First-principles data

formula, system, method, remark, result
P2 adsorbed on the (110) facet of Mo3Si with Si as the terminating layer, -, r2SCAN+rVV10//rev-vdW-DF2, the same calculation in rev-vdW-DF2 missed its lab check; a bond is so stretched that an adsorbate may be little more than its pieces, reaction energy of formation from gaseous PH3 and gaseous H2 -2.29 eV
Al(dmap) adsorbed on Al-terminated θ-CuAl2(001) precovered with 2.7 dmap per nm², "1.83 nm² cell, dmap: 1-dimethylamino-2-propoxide", RPBE//rev-vdW-DF2, the same calculation in rev-vdW-DF2 missed its lab check on clean surfaces; the surface itself rearranges; the search may have missed a lower arrangement of the layer, "formation energy (reference states: Al(s), CH4(g), H2O(g), NH3(g), H2(g)) 6.31 eV"
Cp adsorbed on Al/Rh-terminated RhAl(110), -, r2SCAN+rVV10//rev-vdW-DF2, the same calculation in rev-vdW-DF2 missed its lab check, reaction energy of formation from gaseous CH4 and gaseous H2 5.49 eV
surface-bound SiHBr2 on silicon-terminated tetragonal WSi2(112), -, rev-vdW-DF2, "this method missed its lab check; some starts fell apart, so it may be short-lived", "formation energy relative to HBr(g), SiH4(g) and H2(g) -2.70 eV"
Al(N(CH3)3) adsorbed on Al-terminated Al3Ta(110), -, r2SCAN+rVV10//rev-vdW-DF2, the same calculation in rev-vdW-DF2 missed its lab check, formation energy w.r.t. Al(s) + CH4(g) + NH3(g) + H2(g) 2.59 eV
SiH2OC(CH3)(CHC(CH3)(O)) adsorbed on Si-terminated NiSi2(111), -, optB88-vdW//rev-vdW-DF2, the same calculation in rev-vdW-DF2 missed its lab check, "reaction energy of formation from gaseous CH4, H2O, SiH4 and H2 2.82 eV"
H interstitial close to the Si(111)/SiO2 interface, "2.5 Å into the Si from interface 2, bonded to 2 Si at charge +1, bonded to 1 Si at charge -1, Fermi level at the VBM of Si, against H2 molecules", HISS, one site in one model; not checked against measurements, E_form(q = +1) 0.71 eV; E_form(q = 0) 1.88 eV; E_form(q = -1) 2.80 eV
O vacancy near where Al2O3 meets the (0001) face of 4H-SiC, "5.9 Å into the amorphous Al2O3 from interface 1, the Si face, (0001), of 4H-SiC against Al2O3, at a site bonded to 3 Al, Fermi level at the VBM of 4H-SiC, against O2 molecules", r2SCAN, one site in one model; includes a wider rearrangement of the stack; not converged with the cell's size; a lower structure may be missing; not checked against measurements, E_form(q = +2) 2.98 eV
SiClF2 on the Si-terminated PtSi(011) surface (axes b < a < c), -, optB88-vdW//rev-vdW-DF2, the same calculation in rev-vdW-DF2 missed its lab check, "reaction energy of formation from gaseous HF, SiH4, HCl and H2 -4.42 eV"
CH2C(C)CHC adsorbed on Ru(0001) precovered with 9.8 O per nm², 1.02 nm² cell, r2SCAN+rVV10//rev-vdW-DF2, "the same calculation in rev-vdW-DF2 missed its lab check on clean surfaces; the layer rearranges into a higher form than its reference, and a lower one may exist", reaction energy of formation from gaseous CH4 and gaseous H2 6.78 eV; coverage-induced change in adsorption energy from the clean surface (positive if weaker) 1.99 eV
SiH3SiH2SiH2 adsorbed on Si-terminated ZrSi2(021) (axes c < a < b), -, optB88-vdW//rev-vdW-DF2, the same calculation in rev-vdW-DF2 missed its lab check, reaction energy of formation from gaseous SiH4 and gaseous H2 -1.43 eV
Ru(cyclo[CH2CHCHCHCHCH]) adsorbed on Al-terminated RuAl(100), -, RPBE//rev-vdW-DF2, the same calculation in rev-vdW-DF2 missed its lab check, "energy of formation from Ru(s), CH4(g) and H2(g) 7.19 eV"
NH2N adsorbed on the N-terminated (10-11) surface of ε-TaN, -, rev-vdW-DF2, this method missed its lab check, reaction energy of formation from gaseous NH3 and gaseous H2 -0.48 eV
N_O defect in amorphous InGaZnO4 with a low mass density of 4.75 g cm⁻³, "mean over sites, Fermi level at the conduction band minimum, against ½N2 and ½O2", HSE06 (relaxed in HSE06), "a learned potential made the glass; not checked against measurements, and a related check on crystals missed", "E_form, charge state +1 5.84 eV; E_form, charge state 0 4.61 eV; E_form, charge state -1 3.85 eV"
interstitial O2 molecule in a-GaZnO with Ga:Zn = 1:2, "relative to O2 gas with E_F at the conduction band minimum, for a void-adjacent site whose q = 0 configuration is triplet O2 with neither O metal-bound", HSE06, "a learned potential made the glass; not checked against measurements, and a related check on crystals missed; without dispersion; one site in one model", "E_form, charge state 0 1.12 eV; E_form, charge state -2 -0.10 eV"
CH3C(CH)CH2 adsorbed on W(110), -, rev-vdW-DF2, this method missed its lab check, reaction energy of formation from gaseous CH4 and gaseous H2 1.66 eV